Ca2O12Pd2SeTe (space group No. 5)
functional: DFT-LDA
remark: doubtful
hole mass (harmonic mean over directions): 5.076 m_e